Calculated properties

[SCAN] HfGaAl (space group P4/nmm), Si substituting for Ga, 1 in 8: average DOS within approximately ±0.4 eV of the Fermi level = 0.389 states/eV per atom
[DFT (PBEsol)] DyTi2Ga4 (space group I4/mmm): average DOS within approximately ±0.4 eV of the Fermi level = 1.451 states/eV per atom, near-EF spin polarization = -43.24 %, largest on-site spin moment = 4.748 μB
[r2SCAN+SOC] Mg3HfZr12 (space group P4/mmm): average DOS within approximately ±0.4 eV of the Fermi level = 1.052 states/eV per atom
[SG4] L11 PdAg (space group R-3m), neutral Pd vacancy, 32-atom cell: average DOS within approximately ±0.4 eV of the Fermi level = 0.518 states/eV per atom
[SCAN+rVV10] PtPd5Ag4 (space group P4/mmm), neutral interstitial oxygen (O_i), 40-atom host supercell: average DOS within approximately ±0.4 eV of the Fermi level = 0.756 states/eV per atom
[GAM] Ca3Ag2Ga (space group P4/mmm), La substituting for Ca (next to 8 Ag), 8.33% La (remark: doubtful): average DOS within approximately ±0.4 eV of the Fermi level = 0.894 states/eV per atom
[hybrid DFT (HSE06)] ScPt2 (space group Fddd), platinum-site zinc (ZnPt) (next to 6 Pt and 6 Sc), 1 of 16 replaced: average DOS within approximately ±0.4 eV of the Fermi level = 0.201 states/eV per atom
[DFT (r2SCAN)] CaAcOsO6 (space group P312), oxygen-site bromine (BrO), 1 of 18 replaced: average DOS within approximately ±0.4 eV of the Fermi level = 0.307 states/eV per atom, near-EF spin polarization = 63.29 %, total spin moment ms of the cell = 4 μB
[LAK] Pt2Te3 (space group R-3m), Ga substituting for Pt (next to 6 Te), 25% Ga: average DOS within approximately ±0.4 eV of the Fermi level = 0.414 states/eV per atom
[vdW-DF3-opt1] CaAuMgZnGa (space group C2): average DOS within approximately ±0.4 eV of the Fermi level = 0.456 states/eV per atom
[HSE12s] YRuZn2 (space group I4/mmm), zinc-site mercury (HgZn), 1 of 16 replaced: average DOS within approximately ±0.4 eV of the Fermi level = 0.267 states/eV per atom
[hybrid DFT (HSE06)] RuRhCo (space group P3m1), rhodium-site palladium (PdRh), 1 of 9 replaced (remark: doubtful: the cells may be in different spin or electronic states, so their differences needn't come from the stated change): average DOS within approximately ±0.4 eV of the Fermi level = 0.685 states/eV per atom, near-EF spin polarization = -3.94 %, total spin moment ms of the cell = 32.59 μB